Computed values

Sr2Zn2GeSn (space group P-6m2)
functional: DFT-HSE06
remark: doubtful: it includes the strain energy of another functional's geometry
formation enthalpy: -0.6 eV atom⁻¹

Se2O (space group C2)
functional: DD-RSH-CAM
calculated electronic band gap: 2.6 eV

Li2CdSnBr6 (space group R3, no. 146), ε_biax = -1.5% in the (10-10) plane
functional: MACE-MPA-0 (machine-learned potential)
E_strain: 1.495 meV atom⁻¹
average of the two in-plane principal stresses (tension taken as positive): -0.561 GPa

Ga3AlP2Sb2 (space group R3m, no. 160)
functional: DFT (LDA)
lowest optical-branch frequency at the BZ center (negative for an imaginary mode): 38.97 cm^-1

Rb3AgTe (space group P63/m), on the lattice of Cs3AgTe
functional: DFT-HSE06
remark: without LO-TO splitting
maximum zone-center phonon frequency (no LO-TO splitting): 128 cm^-1

PtPdAgZn (space group Pmmm)
functional: HSEsol
density of states within about 0.2 eV of the Fermi energy: 0.277 states/eV per atom
average Fermi velocity: 8.556 10⁵ m/s

Hf2ZrPt (space group P4/mmm, no. 123)
functional: DFT-PBEsol
lowest optical-branch frequency at the BZ center (negative for an imaginary mode): 92.93 cm^-1
phonon resistivity ρph perpendicular to c at T = 300 K: 31.71 uOhm cm
phonon-limited resistivity along the c axis at 300 K: 47.17 uOhm cm
electron mean free path at 300 K: 3.734 nm

HfV2Rh9 (space group P-3m1, no. 164)
functional: DFT-r2SCAN
lowest optical-branch frequency at the BZ center (negative for an imaginary mode): 88.25 cm^-1

inverse Heusler Fe2CoSi, under biaxial strain of +1.5% in the (001) plane, other dimensions fixed
functional: DFT-PBEsol
remark: without LO-TO splitting
maximum zone-center phonon frequency (no LO-TO splitting): 322 cm^-1

RbHgInF6 (space group P312, no. 149)
functional: DFT-r2SCAN
remark: doubtful
directional harmonic mean hole mass ⟨1/mh*⟩⁻¹: 7.647 mₑ

ScInAlN3 (space group P3m1, no. 156), under uniaxial strain of -2.25% in the [1-100] direction
functional: DFT-r2SCAN
remark: without LO-TO splitting
maximum zone-center phonon frequency (no LO-TO splitting): 696 cm^-1

Y4AsP2Se (space group P2/m)
functional: DFT-PBEsol
volume: 23 Å^3/atom